Computed values

OH-terminated α-cristobalite SiO2(101) with 4.9 single Si-OH groups per nm², band of the torsion of OH bonded to Si (one mode per cell) at the reacting site after the step O-H* + SiMe3(OEt) → O-SiMe2(OEt)* + CH4, slab model with a cell area of 1.6 nm² by DFT-PBEsol (remark: such values missed their lab check in r2SCAN+rVV10; the product may have lower forms; less sure, as it couples to atoms that were held) -> band position (harmonic approximation) 625 1/cm